At the PBEsol+DMFT level, tungsten substituting for vanadium in D022 Pd3V in I4/mmm, #139 (1 in every 8 substituted) shows a maximum dynamically screened moment of a d shell in the paramagnetic state of 1.428 Bohr magnetons and a max. instantaneous d moment of 2.341 Bohr magnetons.
According to AM05, Pd2P(111) surface in Fm-3m, #225 (16.3-Å-thick slab) has a vacuum work function of 4.26 eV.